Computed values

crystal & space group & theory & ΔEf [eV/atom] \\
\hline
Sc2ZrN3 & P-3m1 & r2SCAN & -2.13 \\
Y7V8WO32 & I-4 & r²SCANh & -3.13 \\
GdBi3 & P6_3/mmc & r²SCAN+rVV10 & -0.41 \\
Ca16RhSi7O32 & Cm & r2SCAN & -3.15 \\
NdCu3Ga4O12 & Im-3 & r²SCAN+U & -1.79 \\
GaZr6N3 & P2_1/m & r2SCAN & -1.30 \\
Cu2CdGeSe3S & Cm & HSE06 & -0.48 \\
InMoS2 & P-6m2 & r2SCAN & -0.68 \\